{"compound": "LaIr2B2C", "space_group": "I4/mmm", "method": "MS-PBEl", "ΔHf [eV atom⁻¹]": -0.55}
{"compound": "MgZr2Ga", "space_group": "P4/mmm", "method": "PET-MAD-S 1.6 (machine-learned potential)", "ΔHf [eV atom⁻¹]": -0.29}
{"compound": "Al4Pt5W", "space_group": "P4/mmm", "method": "SevenNet-l3i5 (machine-learned potential)", "ΔHf [eV atom⁻¹]": -0.82}
{"compound": "B2SeTeZr4", "space_group": "P-6m2", "method": "HSE06 hybrid DFT", "ΔHf [eV atom⁻¹]": -1.11}